First-principles data

AlBAs2 (P-4m2) by HSE → theoretical Eg^dir 1.444 eV
Li2CdI4 (lithium cadmium iodide) (P-42m) by HSE → theoretical Eg^dir 3.638 eV
Zn4Pb2Se4TeS (Cm) by WC → theoretical Eg^dir 1.310 eV
Na2CaGeCl6 (R3) by HSEsol → theoretical Eg^dir 4.997 eV